DFT results

1. HfNCl (space group Pmmn): r²SCAN+D3(BJ) density 6.629 g/cm³, mean distance to the nearest neighbour 2.269 Å, lattice constant a 3.471 Å, lattice constant b 4.105 Å, mean distance from the Hf site to its 4 nearest neighbours 2.118 Å
2. Nb₂W₃Al (space group R3̄m): DFT-r2SCAN density 12.51 g/cm³, mean distance to the nearest neighbour 2.750 Å, lattice constant a 5.179 Å, lattice constant c 13.10 Å, mean distance from the W site to its 6 nearest neighbours 2.608 Å
3. Ir₂NiCoAl₄ (space group Cmmm): DFT-r2SCAN density 10.13 g/cm³, mean distance to the nearest neighbour 2.505 Å, lattice constant a 5.897 Å, lattice constant b 11.54 Å, lattice constant c 2.939 Å, mean distance from the Co site to its 8 nearest neighbours 2.478 Å
4. Zr2CuP (space group Amm2): DFT-r2SCAN density 6.727 g/cm³, mean distance to the nearest neighbour 2.531 Å, lattice constant a 3.669 Å, lattice constant b 3.724 Å, lattice constant c 10.01 Å, mean distance from the Cu site to its 2 nearest neighbours 2.339 Å
5. LuInW₂O₈ (space group P3̄m1): DFT-HSE06 density 5.499 g/cm³, mean distance to the nearest neighbour 1.912 Å, lattice constant a 5.987 Å, lattice constant c 7.640 Å, mean distance from the Lu site to its 6 nearest neighbours 2.210 Å
6. Ca3In6BiSb2 (space group C2/m): DFT-r2SCAN density 6.382 g/cm³, mean distance to the nearest neighbour 3.226 Å, lattice constant a 12.13 Å, lattice constant b 6.551 Å, lattice constant c 8.311 Å, β of the conventional cell 96.35 °
7. Co₅In (space group P6̄2m): DFT-PBEsol density 9.551 g/cm³, mean distance to the nearest neighbour 2.481 Å, lattice constant a 4.491 Å, lattice constant c 4.075 Å, mean distance from the Co site to its 12 nearest neighbours 2.556 Å
8. GeSiC2 (space group R3m): DFT-r2SCAN density 4.657 g/cm³, mean distance to the nearest neighbour 1.904 Å, lattice constant a 3.156 Å, lattice constant c 15.47 Å, mean distance from the Ge site to its 4 nearest neighbours 1.960 Å
9. Ba2ZrGeO6 (space group Fm-3m): DFT-PBEsol density 6.797 g/cm³, mean distance to the nearest neighbour 2.133 Å, lattice constant a 8.053 Å, mean distance from the Ge site to its 6 nearest neighbours 1.934 Å
10. Cd₂GeSiBi₄ (space group I4̄): DFT-r2SCAN density 7.040 g/cm³, mean distance to the nearest neighbour 2.758 Å, lattice constant a 6.599 Å, lattice constant c 12.58 Å, mean distance from the Bi site to its 4 nearest neighbours 2.816 Å
11. Li₂ReBr₂Cl₄ (space group P1̄): r²SCAN+rVV10 (remark: not the ground state) density 4.061 g/cm³, mean distance to the nearest neighbour 2.434 Å, lattice constant a 6.286 Å, lattice constant b 6.316 Å, lattice constant c 6.823 Å, mean distance from Cl to its 3 nearest neighbours 2.478 Å
12. LiCuHgSiS₄ (space group I4̄): DFT-r2SCAN density 4.471 g/cm³, mean distance to the nearest neighbour 2.249 Å, lattice constant a 5.494 Å, lattice constant c 10.52 Å, mean distance from the Li site to its 4 nearest neighbours 2.403 Å
13. CaMgGe (space group P6₃/mmc): DFT-PBEsol density 3.356 g/cm³, mean distance to the nearest neighbour 2.854 Å, lattice constant a 4.612 Å, lattice constant c 7.360 Å, mean distance from the Mg site to its 3 nearest neighbours 2.663 Å
14. LiCa₂AgI₆ (space group R3): DFT-r2SCAN density 4.372 g/cm³, mean distance to the nearest neighbour 3.023 Å, lattice constant a 7.692 Å, lattice constant c 21.27 Å, mean distance from the I site to its 4 nearest neighbours 3.103 Å
15. ordered GeS₀.₂Te₀.₈ (space group R3̄m): DFT-r2SCAN density 5.982 g/cm³, mean distance to the nearest neighbour 2.912 Å, lattice constant a 4.150 Å, lattice constant c 50.55 Å, mean distance from the Ge site to its 6 nearest neighbours 2.932 Å
16. Ag₂ZnSiS₂Se₂ (space group Fmm2): DFT-HSE06 density 4.856 g/cm³, mean distance to the nearest neighbour 2.316 Å, lattice constant a 7.588 Å, lattice constant b 7.825 Å, lattice constant c 12.24 Å, mean distance from the Zn site to its 4 nearest neighbours 2.447 Å
17. Mo₂O₂IBr₃ (space group P1): r²SCAN+rVV10 density 5.285 g/cm³, mean distance to the nearest neighbour 2.265 Å, lattice constant a 3.768 Å, lattice constant b 7.150 Å, lattice constant c 7.402 Å, mean distance from the Mo site to its 2 nearest neighbours 1.884 Å
18. RbMgTlF₄ (space group I4mm): DFT-r2SCAN density 5.677 g/cm³, mean distance to the nearest neighbour 2.238 Å, lattice constant a 4.031 Å, lattice constant c 14.05 Å, mean distance from the Rb site to its 9 nearest neighbours 2.907 Å
19. Sn₄C₃Ge (space group I4̄2m): DFT-r2SCAN density 6.450 g/cm³, mean distance to the nearest neighbour 2.257 Å, lattice constant a 5.338 Å, lattice constant c 10.54 Å, mean distance from the Sn site to its 3 nearest neighbours 2.239 Å
20. Ag₃Mg₂BiO₆ (space group C2/m): DFT-r2SCAN density 6.923 g/cm³, mean distance to the nearest neighbour 2.088 Å, lattice constant a 5.468 Å, lattice constant b 9.468 Å, lattice constant c 6.533 Å, β of the conventional cell 106.2 °
21. Ag2InGaSe4 (space group I-4): DFT-r2SCAN density 5.619 g/cm³, mean distance to the nearest neighbour 2.504 Å, lattice constant a 6.078 Å, lattice constant c 11.46 Å, mean distance from the Se site to its 4 nearest neighbours 2.586 Å
22. Zn₄Pt₂GaSi (space group P6̄m2): DFT-r2SCAN density 10.16 g/cm³, mean distance to the nearest neighbour 2.526 Å, lattice constant a 4.198 Å, lattice constant c 8.027 Å, mean distance from the Zn site to its 11 nearest neighbours 2.756 Å
23. ordered Cd₀.₇₅Zn₀.₂₅Se (space group R3m): DFT-r2SCAN density 5.469 g/cm³, mean distance to the nearest neighbour 2.577 Å, lattice constant a 4.245 Å, lattice constant c 41.93 Å, mean distance from the Se site to its 4 nearest neighbours 2.609 Å
24. Zn₄Cu₄As₃P (space group I4mm): DFT-PBEsol density 7.199 g/cm³, mean distance to the nearest neighbour 2.432 Å, lattice constant a 5.581 Å, lattice constant c 11.43 Å, mean distance from the Zn site to its 9 nearest neighbours 2.680 Å
25. Ti₃S₂Te₄ (space group P3m1): rVV10 density 5.231 g/cm³, mean distance to the nearest neighbour 2.641 Å, lattice constant a 3.682 Å, lattice constant c 19.42 Å, mean distance from the Ti site to its first shell of neighbours 2.609 Å
26. PbCdSn₂Te₃Se (space group Pmmm): DFT-r2SCAN density 6.901 g/cm³, mean distance to the nearest neighbour 3.034 Å, lattice constant a 4.373 Å, lattice constant b 6.363 Å, lattice constant c 8.811 Å, mean distance from Se to its 6 nearest neighbours 3.055 Å
27. Sr₂PtZnN (space group P4/mmm): DFT-PBEsol density 6.818 g/cm³, mean distance to the nearest neighbour 2.493 Å, lattice constant a 5.350 Å, lattice constant c 3.826 Å, mean distance from the Pt site to its 2 nearest neighbours 1.913 Å
28. BaAs₂ (space group P2₁/m): DFT-r2SCAN density 5.429 g/cm³, mean distance to the nearest neighbour 2.789 Å, lattice constant a 4.880 Å, lattice constant b 3.967 Å, lattice constant c 9.183 Å, β of the conventional cell 98.83 °
29. CsGaS₂ (space group I4/mcm): DFT-r2SCAN density 3.928 g/cm³, mean distance to the nearest neighbour 2.567 Å, lattice constant a 8.307 Å, lattice constant c 6.538 Å, mean distance from Cs to its 10 nearest neighbours 3.528 Å
30. In₄Ga₃N₃As₄ (space group R3m): DFT-r2SCAN density 5.908 g/cm³, mean distance to the nearest neighbour 2.263 Å, lattice constant a 3.839 Å, lattice constant c 66.72 Å, mean distance from the N site to its 4 nearest neighbours 2.232 Å
31. Hf₃ScCo₂ (space group Fmm2): DFT-r2SCAN density 10.77 g/cm³, mean distance to the nearest neighbour 2.662 Å, mean distance from Sc to its 4 nearest neighbours 2.715 Å, mean distance from Hf to its 4 nearest neighbours 2.665 Å
32. Al2S3 (space group Cc): DFT-r2SCAN density 2.277 g/cm³, mean distance to the nearest neighbour 2.223 Å, lattice constant a 11.29 Å, lattice constant b 6.474 Å, lattice constant c 7.036 Å, β of the conventional cell 121.6 ° [measured: Al2S3 (wurtzite, P63mc): density 2.55 g/cm³]